DFT results

Task: estimate the DFT-PBEsol result for Ba2ZrMnO6 (Fm-3m) (remark: not the ground state).
Answer: volume 12.9 Å^3/atom

Q: What does DFT-r2SCAN give for a neutral vacancy on the O sublattice (V_O) in trigonal KGeO₆I (P312) (27-atom supercell, referenced to the pure elements)?
A: The ΔEf is 1.66 eV.

Q: What does PET-OMat-S+D3(BJ) (machine-learned potential) give for monoclinic Sr₅N₂S₂ (C2/m)?
A: The E_form is -1.35 eV per atom.

Task: estimate the r2SCAN+D3(BJ) result for a 2D sheet of monoclinic TaSn₂S₆ (C2/m) (2 layers thick).
Answer: average nearest-neighbor distance ⟨dNN⟩ 2.498 Å, geometric thickness (center to center of the outermost atoms) 8.935 Å and average layer-to-layer distance 5.886 Å